DFT results

compound & system & theory & remark & result \\
\hline
amorphous WO3 surface (4.1 OH nm⁻²) representing the native oxide on W compared with the amorphous SiO2 surface (4.1 OH nm⁻²) & initial uptake of MoCl5 after the inhibitor butylphosphonic acid (100 Pa; a layer with a one-molecule gap in each cell wherever it stays), P_prec = 10 Pa & transition-state theory on rev-vdW-DF2//r2SCAN+rVV10 (no better than guessing on published processes) & this method missed its lab check on sticking probabilities; first steps on ideal surfaces, not a film's selectivity; one patch of a glass that a learned potential made; the limits are for a further step that takes 1 s or no time; the slab has a lower form; this approach missed its lab check on selectivity; uptake on oxidised W is rough & lower limit of log10 of the uptake rate on oxidised W over that on SiO2 (250 °C) -1.8; lower limit of log10 of the uptake rate on oxidised W over that on SiO2 (400 °C) -2.2; lower limit of log10 of the uptake rate on oxidised W over that on SiO2 (550 °C) -2.4; upper limit of log10 of the uptake rate on oxidised W over that on SiO2 (250 °C) 0.9; upper limit of log10 of the uptake rate on oxidised W over that on SiO2 (400 °C) 0.9; upper limit of log10 of the uptake rate on oxidised W over that on SiO2 (550 °C) 0.5 \\
one Zr atom on free-standing monolayer h-BN with a six-atom hole (one ring) & - & rev-vdW-DF2 on r2SCAN+rVV10 geometries & the same calculation in r2SCAN+rVV10 missed its lab check & binding energy (at its deepest site, against the free atom, positive if bound) 8.24 eV; energy relative to an adatom on the pristine sheet (at its deepest site) -7.16 eV \\